Calculated properties

Au₃Co₂ (R3̄m, No. 166) by MACE-MPA-0 (machine-learned potential) -> bulk modulus 151 GPa